Crystal & System & Functional & Remark & Result \\
\hline
α-cristobalite SiO2(101) with 4.9 single silanols per nm² & band of the O-H stretch of hydrogen-bonded OH bonded to Si (the higher in wavenumber of 2 such; one mode per cell) at the reacting site after the step O-H* + HfCp(NMe2)3 → O-Hf(C5H5)(NMe2)2* + HNMe2, 1.6 nm² cell & rev-vdW-DF2 & not checked against measurements; the product may have lower forms & infrared intensity (per cell, field normal to the surface) 17 km/mol \\
Si(110) slab with H atoms on the remaining surface sites & band of the Ge-H stretch of GeH bonded to two Ge and two Si (one mode per cell) at the reacting site after the step GeH3* → GeH* + H2(g) (at two bonded surface atoms (Ge-GeH3 and Ge-H)), 1.3 nm² cell & PBEsol & not checked against measurements; the product may have lower forms; rough, from few k-points & infrared intensity (per cell, summed over both in-plane directions) 180 km/mol \\